DFT results

GaInSTe [R3m, rhombohedral], two-dimensional (2D) nanosheet, 1 monolayer | r2SCAN+D3(BJ) | hole mass (harmonic mean over directions): 0.220 m_e